1. ordered Mg0.5Hg0.25Cd0.25Se [I-42m, No. 121], (001)-oriented surface, top layer Hg (out of HgCd), then 2 Se, from the bulk band edges: HSE06 E_vac − E_CBM 4.4 eV
2. Ba2BN2F [Pnma], F vacancy: r2SCAN with HSE06 band edges emission linewidth at room temperature for hole capture by the 0 charge state 0.49 eV
3. 2H-MoS2 [P63/mmc], Nb on Mo's site next to O on S's site: HSE06 (remark: shallow levels aren't counted) only thermodynamically stable charge state -1 e
4. TaNiB2 [Pnma, No. 62], dilute N atom occupying a B lattice site: r2SCAN heat of solution ΔH_sol at the solubility limit 3.97 eV, ΔV on adding the solute -0.1 Å³ per solute atom
5. scheelite-type RbReO4, (001)-oriented surface, top layer 2 O, then RbRe, from the bulk band edges: r2SCAN E_vac − E_CBM 3.2 eV
6. half-Heusler TiRhSb [F-43m, No. 216], (100)-oriented surface, top layer a half-occupied layer of Rh, then TiSb: r2SCAN workfunction 3.8 eV
7. GeSiS3 [P21/c, No. 14], vanadium atom occupying a Ge lattice site, in the growth that favours it most: r2SCAN+rVV10 with HSE06 band edges (remark: further charges may be stable) formation energy E_f of the defect with charge +3 for a Fermi level at the top of the valence band 1.15 eV, formation energy E_f of the defect with charge +2 for a Fermi level at the top of the valence band 0.42 eV, formation energy E_f of the defect with charge +1 for a Fermi level at the top of the valence band 0.39 eV, formation energy E_f of the defect with charge 0 for a Fermi level at the top of the valence band 1.19 eV, formation energy E_f of the defect with charge -1 for a Fermi level at the top of the valence band 3.69 eV, formation energy E_f of the defect with charge -2 for a Fermi level at the top of the valence band 5.85 eV
8. MgCd3Se4 [P-43m]: r2SCAN+rVV10 volume 28 Å³/atom
9. Ba3SrF8 [I4/mmm], (112) surface, ending in F over 3 F, from the bulk band edges: HSE06 ionization potential (IP) 8.9 eV
10. β-Ga2Se3 [Cc, No. 9], Fe atom occupying a Ga lattice site, site 4a at 0.03 0.25 0.5: r2SCAN with HSE06 band edges (0/1−) CTL above the VBM 1.07 eV, (0/1−) CTL below the CBM 1.04 eV
11. chalcopyrite AgInS2 [I-42d, No. 122], interstitial H: r2SCAN with HSE06 band edges (1+/0) CTL above the VBM 1.44 eV, (1+/0) CTL below the CBM 0.02 eV
12. Ca3Ge2P4 [P21/c, No. 14], (100)-oriented surface, top layer Ca (out of CaGe), then a half-occupied layer of P, Ge, 2 Ca, Ge (out of CaGe) and P, from the bulk band edges: r2SCAN E_vac − E_CBM 1.0 eV